the gas-phase reaction SiCl3(OtBu) → SiCl3 + OtBu; a collision-limit estimate on CCSD(T)//PBE0-D3(BJ) (remark: not checked against measurements); log10 of an upper bound on the high-pressure rate constant in s⁻¹ at 200 °C -35.8; log10 of an upper bound on the high-pressure rate constant in s⁻¹ at 300 °C -26.0; log10 of an upper bound on the high-pressure rate constant in s⁻¹ at 400 °C -19.2
gas-phase reaction WCl4(NMe2)2 → WCl4(NMe2) + NMe2; a collision-limit estimate on PBE0-D3(BJ) (remark: not checked against measurements); log10 of an upper bound on the high-pressure rate constant in s⁻¹ at 200 °C -0.9; log10 of an upper bound on the high-pressure rate constant in s⁻¹ at 300 °C 2.8; log10 of an upper bound on the high-pressure rate constant in s⁻¹ at 400 °C 5.3
gas-phase reaction GaMe2(SiMe3) → GaMe2 + SiMe3; a collision-limit estimate on CCSD(T)//PBE0-D3(BJ) (remark: not checked against measurements); log10 of an upper bound on the high-pressure rate constant in s⁻¹ at 200 °C -14.2; log10 of an upper bound on the high-pressure rate constant in s⁻¹ at 300 °C -8.6; log10 of an upper bound on the high-pressure rate constant in s⁻¹ at 400 °C -4.6
gas-phase reaction AlH2Br → AlH2 + Br; a collision-limit estimate on ωB97M(2)//PBE0-D3(BJ) (remark: not checked against measurements); log10 of an upper bound on the high-pressure rate constant in s⁻¹ at 200 °C -31.6; log10 of an upper bound on the high-pressure rate constant in s⁻¹ at 300 °C -23.3; log10 of an upper bound on the high-pressure rate constant in s⁻¹ at 400 °C -17.4
gas-phase reaction [LiF]2 → 2 LiF; a collision-limit estimate on ωB97M(2)//PBE0-D3(BJ) (remark: not checked against measurements); log10 of an upper bound on the high-pressure rate constant in s⁻¹ at 200 °C -10.6; log10 of an upper bound on the high-pressure rate constant in s⁻¹ at 300 °C -5.9; log10 of an upper bound on the high-pressure rate constant in s⁻¹ at 400 °C -2.6
gas-phase reaction AlHMe2 → AlHMe + Me; a collision-limit estimate on r2SCAN-D4//PBE0-D3(BJ) (remark: not checked against measurements); log10 of an upper bound on the high-pressure rate constant in s⁻¹ at 200 °C -17.3; log10 of an upper bound on the high-pressure rate constant in s⁻¹ at 300 °C -11.1; log10 of an upper bound on the high-pressure rate constant in s⁻¹ at 400 °C -6.7
gas-phase reaction Mg(CF3)2 → Mg(CF3) + CF3; a collision-limit estimate on ωB97M(2)//PBE0-D3(BJ) (remark: not checked against measurements); log10 of an upper bound on the high-pressure rate constant in s⁻¹ at 200 °C -10.4; log10 of an upper bound on the high-pressure rate constant in s⁻¹ at 300 °C -5.4; log10 of an upper bound on the high-pressure rate constant in s⁻¹ at 400 °C -1.8
gas-phase reaction AlMe2(SiCl3) → AlMe2 + SiCl3; a collision-limit estimate on r2SCAN-D4//PBE0-D3(BJ) (remark: not checked against measurements); log10 of an upper bound on the high-pressure rate constant in s⁻¹ at 200 °C -13.3; log10 of an upper bound on the high-pressure rate constant in s⁻¹ at 300 °C -7.8; log10 of an upper bound on the high-pressure rate constant in s⁻¹ at 400 °C -4.0
gas-phase reaction ZrCpI3 → ZrCpI2 + I; a collision-limit estimate on r2SCAN-D4//PBE0-D3(BJ) (remark: not checked against measurements); log10 of an upper bound on the high-pressure rate constant in s⁻¹ at 200 °C -17.4; log10 of an upper bound on the high-pressure rate constant in s⁻¹ at 300 °C -11.5; log10 of an upper bound on the high-pressure rate constant in s⁻¹ at 400 °C -7.3
gas-phase reaction AuMe(SMe2) → AuMe + Me2S; a collision-limit estimate on PBE0-D3(BJ) (remark: not checked against measurements); log10 of an upper bound on the high-pressure rate constant in s⁻¹ at 200 °C 2.2; log10 of an upper bound on the high-pressure rate constant in s⁻¹ at 300 °C 4.8; log10 of an upper bound on the high-pressure rate constant in s⁻¹ at 400 °C 6.6
the gas-phase reaction [AlMe2(OtBu)]2 → 2 AlMe2(OtBu); a collision-limit estimate on CCSD(T)//PBE0-D3(BJ) (remark: not checked against measurements); log10 of an upper bound on the high-pressure rate constant in s⁻¹ at 200 °C -6.8; log10 of an upper bound on the high-pressure rate constant in s⁻¹ at 300 °C -1.9; log10 of an upper bound on the high-pressure rate constant in s⁻¹ at 400 °C 1.5
gas-phase reaction TeH(NHtBu) → TeH + NHtBu; a collision-limit estimate on r2SCAN-D4//PBE0-D3(BJ) (remark: not checked against measurements; spin-orbit coupling is treated only roughly); log10 of an upper bound on the high-pressure rate constant in s⁻¹ at 200 °C -1.2; log10 of an upper bound on the high-pressure rate constant in s⁻¹ at 300 °C 2.2; log10 of an upper bound on the high-pressure rate constant in s⁻¹ at 400 °C 4.5